Simulation summary

PBE run on CuLu2Si3 [Fmmm, orthorhombic] finished: net magnetic moment μ = 0.00 μ_B/atom
r2SCAN run on chalcopyrite zinc tin antimonide finished: net magnetic moment μ = 0.00 μ_B/atom
r2SCAN+rVV10 run on Mg2BeN2 [I4/mmm] finished: net magnetic moment μ = 0.00 μ_B/atom
PBE run on PdBaSe [P63/mmc, hexagonal] finished: net magnetic moment μ = 0.00 μ_B/atom
r2SCAN run on BiYbO4 [P2/c, monoclinic] (remark: the magnetic order is undecided) finished: net magnetic moment μ = 0.17 μ_B/atom
r2SCAN+U run on FeBPO6H2 [P3221, trigonal] (remark: the magnetic order is undecided) finished: net magnetic moment μ = 0.36 μ_B/atom
r2SCAN+rVV10 run on MgCrN2 [I-42d] finished: net magnetic moment μ = 0.50 μ_B/atom
r2SCAN+U+rVV10 run on Ca2CoRuO6 [C2/m] finished: net magnetic moment μ = 0.00 μ_B/atom
r2SCAN run on CrLiSe2 [P-3m1, trigonal] finished: net magnetic moment μ = 0.75 μ_B/atom
vdW-DF-cx run on BN [P42/mnm] finished: net magnetic moment μ = 0.00 μ_B/atom
PBE run on SnLi8As [P6/mmm, hexagonal] finished: net magnetic moment μ = 0.00 μ_B/atom
PBEsol run on Fe4Li2S7 [P1, triclinic] finished: net magnetic moment μ = 0.00 μ_B/atom